{"formula": "SrPd2Zn4", "sg": "P42/mnm", "xc": "r2SCAN", "modulus of elasticity in shear [GPa]": 29.0, "modulus of elasticity [GPa]": 78.4, "Poisson ratio (ν)": 0.35, "ρ_calc [g/cc]": 7.57, "inverse volume compressibility [GPa]": 87.7, "AU": 0.63}
{"formula": "chalcopyrite ZnSiN2", "xc": "r2SCAN", "modulus of elasticity in shear [GPa]": 128, "modulus of elasticity [GPa]": 321, "Poisson ratio (ν)": 0.25, "ρ_calc [g/cc]": 4.93, "inverse volume compressibility [GPa]": 217, "AU": 0.86}